SiC (F-43m), B substituting for C at the C-core Lomer edge dislocation, Burgers vector 1/2⟨110⟩, line along ⟨110⟩, glide plane (001), core structure: 5/7 ring, one defect per 12.3 Å of line; r²SCAN (remark: the crystal between the cell's cores is strongly sheared); distance from B to its nearest atom (at the core, charge 0): 1.61 Å; Löwdin charge of B (at the core, charge 0): -0.64 e; Hirshfeld moment of B (at the core, charge 0): 0.17 μB; distance of its best site from the core's centre (charge 0): 0.8 Å; excess Voronoi volume of its best site in the clean core (charge 0): -4.6 %